DFT results

Mg4SSe2Te (P-4m2) (+1.6% uniaxial strain along [110], other dimensions held) was studied in r2SCAN meta-GGA, where its energy relative to the unstrained cell equals 1.383 meV/atom and its uniaxial stress, positive in tension equals 1.021 GPa. YZrIr2Al (I-4m2) (-1.2% uniaxial strain along [001]) was studied in PET-OMat-S (machine-learned potential), where its energy relative to the unstrained cell equals 1.001 meV/atom and its uniaxial stress, positive in tension equals -1.345 GPa. Mn$_{2}$CoGe (No. 216) (+3% shear deformation between [110] and [001]) was studied in MACE-MPA-0 (machine-learned potential), where its energy relative to the unstrained cell equals 4.708 meV/atom and its shear stress equals 4.232 GPa. Within PET-OMat-S (machine-learned potential), K2Na2OSe (P4mm) (+0.8% biaxial strain in the (100) plane) is found to have an energy relative to the unstrained cell of 0.497 meV/atom and a mean in-plane stress, positive in tension of 0.414 GPa. B$_{2}$NP (No. 31) (-2.25% [010] uniaxial strain, lateral dimensions fixed) was studied in PBEsol+D3, where its energy relative to the unstrained cell equals 8.337 meV/atom and its uniaxial stress, positive in tension equals -14.10 GPa. Within PET-OMAD-S (machine-learned potential), ScAlN2 (C2/m) (+1% uniaxial strain along [100]) is found to have an energy relative to the unstrained cell of 1.324 meV/atom and a uniaxial stress, positive in tension of 4.324 GPa. Within r2SCAN meta-GGA, chalcopyrite zinc tin arsenide (-0.5% (001) biaxial strain) is found to have an energy relative to the unstrained cell of 0.393 meV/atom and a mean in-plane stress, positive in tension of -0.493 GPa. Within rVV10, 2H-tungsten ditelluride (+1.6% [0001] uniaxial strain) is found to have an energy relative to the unstrained cell of 0.940 meV/atom and a uniaxial stress, positive in tension of 0.684 GPa. marcasite-type iron diselenide (No. 58) (+3% (010) biaxial strain) was studied in PET-OMAD-S (machine-learned potential), where its energy relative to the unstrained cell equals 25.44 meV/atom and its mean in-plane stress, positive in tension equals 8.118 GPa. NaScPb$_{2}$O$_{6}$ (No. 146) (+1% (10$\bar{1}$0) biaxial strain, out-of-plane dimension fixed) was studied in r2SCAN meta-GGA, where its energy relative to the unstrained cell equals 2.110 meV/atom and its mean in-plane stress, positive in tension equals 2.489 GPa. CsPb$_{2}$F$_{5}$ (No. 139) (+1.6% [100] uniaxial strain) was studied in WC, where its energy relative to the unstrained cell equals 1.016 meV/atom and its uniaxial stress, positive in tension equals 1.103 GPa. CsRb$_{2}$KS$_{2}$ (No. 115) (+3.6% [100] uniaxial strain, lateral dimensions fixed) was studied in PET-OMat-S+D3(BJ) (machine-learned potential), where its energy relative to the unstrained cell equals 4.031 meV/atom and its uniaxial stress, positive in tension equals 0.894 GPa.